* TiSi2 (titanium disilicide) (space group #70), Ar bound to the Ti vacancy, Ar coordination: 4 Ti + 10 Si, one Si atom shifted from Si site to Ti site: r²SCAN shortest Ar-Ti distance 2.62 Å, shortest Ar-Si distance 2.83 Å, distance of Ar from the nearest ideal Si site (a vacated one) 0.09 Å